Simulation summary

With r2SCAN+rVV10, we obtain for SrPdF₆ (No. 148) a bulk modulus of 29 GPa.
With DFT-r2SCAN, we obtain for Sr₂MgHfO₅ (No. 46) a bulk modulus of 119 GPa.
Calculations on Ru₃Ga (No. 5) with DFT-r2SCAN yield a bulk modulus of 265 GPa.
Calculations on orthorhombic LaInO3 (Pnma) with DFT-r2SCAN yield a bulk modulus of 159 GPa.